Calculated properties

Sc2VRh5B2 in P4/mbm / r2SCAN meta-GGA / lattice constant a: 9.334 Å / lattice parameter c: 3.042 Å [measured: a = 9.278, c = 3.095 Å (298 K)]
CaY2ZrO6 in R3, barium at the yttrium position (site 2 of 2), 1 in 8 / r2SCAN meta-GGA / lattice constant a: 5.746 Å / lattice parameter c: 15.05 Å / mean distance between the dopant and its 6 nearest neighbours: 2.613 Å / per-atom volume change ΔV/V0: 2.028 %